Calculations on As on Si's site next to a vacancy of C in 4H-SiC [P63mc] (4H polytype, charge -1, on the C site with 4 Si at 1.89 Å and the Si site with 4 C at 1.89 to 1.90 Å) with r2SCAN meta-GGA (remark: such values missed their lab check) yield a carbon 1s initial-state chemical shift in binding energy, referenced to the perfect lattice and averaged over the 2 atoms in the lower-valued of 2 distinct sets lying 2.5 Å from the centre of the defect of 0.03 eV, an initial-state C 1s core-level shift (CLS, binding-energy scale) from pristine bulk for one atom in the shell 2.5 Å from the defect center, higher in value of the shell's 2 site classes of 0.23 eV, a carbon 1s initial-state chemical shift in binding energy, referenced to the perfect lattice and averaged over the 2 atoms in the lower-valued of 2 distinct sets lying 3.1 Å from the centre of the defect of -0.42 eV, a C 1s BE(defective) − BE(pristine), initial state only, 2-atom mean for the higher-valued of 2 kinds of site at 3.1 Å from the defect centre of -0.07 eV, an initial-state C 1s core-level binding-energy shift relative to the perfect crystal, averaged over 2 atoms 3.3 Å from the defect center of -0.55 eV and a C 1s binding energy shift relative to defect-free bulk in the initial-state approximation (single atom 3.8 Å from the defect centre) of -0.57 eV.